With r2SCAN+rVV10, we obtain for tetragonal BaBi2SSc2 (space group P4/mmm, No. 123) a compression modulus of 50 GPa.